Simulation summary

r²SCAN run on InAlP2 [P-4m2], Ru-on-In substitution finished: shortest Ru–P separation, defect charge +1 = 2.30 Å, off-center displacement of Ru (charge state +1) = 0.02 Å, shortest Ru–P separation, defect charge 0 = 2.31 Å, off-center displacement of Ru (charge state 0) = 0.01 Å